Compound & Case & Theory & Remark & Energy relative to AbC AcA stacking [meV per unit cell] & d$_{int}$ (distance between the layers' facing atomic planes) [Å] & Dipole potential step (upper vacuum relative to lower vacuum) [mV] \\
\hline
antiparallel bilayer of H-WTe2 on SnS2 midway between AbC AcA and AbC BaB stacking & stacking notation starts at the bottom, capitals mark anions, common in-plane lattice imposed on the layers & r2SCAN+rVV10 & not checked against measurements; rough, as the gap is nearly or fully closed & 28.45 & 3.447 & 170.0 \\